DFT results

crystal; space group; method; result
Ti4NbRu3; Pmmm; r2SCAN; "interband ε2 at 0.5 eV 76; interband ε2 at 0.75 eV 43; interband ε2 at 1 eV 23; interband ε2 at 1.25 eV 20; interband ε2 at 1.5 eV 29; interband ε2 at 2 eV 34"
Y3NiIn2Ga3; #189; r2SCAN; bulk elastic modulus 75 GPa
MgAl11; #191; r2SCAN; "Al–Al nearest-neighbor distance 2.61 Å; Mg–Mg nearest-neighbor distance 2.85 Å"
CsHg2MnI8; #2; r2SCAN+U+rVV10; net magnetization 0.34 μ_B/atom
LiCaVO4; #63; r2SCAN; me* 3.50 m₀
Mg6GaAl2; C2/c; r2SCAN; "reflectance (λ = 450 nm) 85 %; reflectance (λ = 550 nm) 85 %; reflectance (λ = 633 nm) 84 %; reflectance (λ = 650 nm) 84 %"
Ba4AuI2Cl; #10; r2SCAN+rVV10; "average Ba Bader charge 1.21 e; average Au Bader charge -1.99 e; average I Bader charge -0.94 e; average Cl Bader charge -0.98 e"
Sr2Mg12Sn7; #174; r2SCAN; ρλ along the worst axis 228 ×10⁻¹⁶ Ω m²
Y2TiCo2; Immm; r2SCAN; mean atomic volume 19.3 A^3/atom
Y10Ge3Sb3; P-62m; r2SCAN; "reflectance (λ = 450 nm) 43 %; reflectance (λ = 550 nm) 40 %; reflectance (λ = 633 nm) 45 %; reflectance (λ = 650 nm) 45 %"
Zn2InTeO6; #15; r2SCAN shifted to the HSE06 gap; "refractive index at 589 nm in a direction 28° from the a axis 1.24; refractive index along the b axis at 589 nm 1.75; principal index of refraction at λ = 589 nm with vibration direction 37° from c 2.05"
V2O3(SeO3)2; #14; r2SCAN+rVV10 shifted to the HSE06 gap; "long-wavelength limit of the optical refractive index n∞ 2.16; high-frequency dielectric constant ε∞ 4.68; index of refraction at 589 nm 2.26; optical birefringence (λ → ∞) 0.153; Δn at 589 nm 0.212; Abbe number 14"